First-principles data

LaPt₄Zn (space group F4̄3m), Ag-on-Pt substitution, 1 in every 16 substituted by PBEsol -> ΔE_sub 0.9 eV
Al2PAs (space group P1), Sb substituting for As (site 4 of 4), 1 in 8 by r2SCAN -> ΔE_sub 1.2 eV
sillimanite (Al₂SiO₅) (space group Pnma), Mn-on-Al substitution (6-fold site), 1 in every 8 substituted by r2SCAN+rVV10 -> ΔE_sub 3.4 eV
MgFeF₄ (space group C2/c), Cl-on-F substitution (next to 1 Fe and 2 Mg), 1 in every 16 substituted by AM05 (remark: doubtful: it includes the strain energy of another functional's geometry) -> ΔE_sub 2.7 eV
Ca₄InSb (space group P4/mmm), P-on-Sb substitution, 1 in every 4 substituted by r2SCAN-L -> ΔE_sub 0.2 eV
TaW₂MoP₄ (space group P3m1), B-on-P substitution (next to 3 Mo and 3 W), 1 in every 16 substituted by r2SCAN+D3(BJ)-ATM -> ΔE_sub 0.8 eV
MgNi₄O₈ (space group R3̄m), N-on-O substitution (3-fold site), 1 in every 16 substituted by optPBE-vdW (remark: not the ground state; doubtful) -> ΔE_sub 3.2 eV
NiAs-type SnCu, Sb-on-Sn substitution, 1 in every 16 substituted by HSE06 -> ΔE_sub 0.0 eV